Simulation summary

Within r²SCAN+rVV10, the ligand transfer F* + HCl → Cl* + HF, which hands Cl to a top Mg atom (originally bonded to 5 F) on MgF2 surface with (110) orientation (1.58 nm² supercell) (remark: the ligand ends on another atom) is found to have a Cl-Mg distance in the product between the atoms that were meant to bond of 3.78 Å.